Simulation summary

Q: What does r²SCANh give for Mn2GaSbO6 (R3)?
A: The net moment is 0.0 μB/atom.

Task: estimate the r2SCAN result for TiP2S6 (Fdd2).
Answer: net moment 0.0 μB/atom

Q: What does r2SCAN give for cubic Be₃₂AsSe₃₁ (P-43m)?
A: The net moment is 0.0 μB/atom.

Task: estimate the r2SCAN result for HgZnAsBr (Pmma).
Answer: net moment 0.0 μB/atom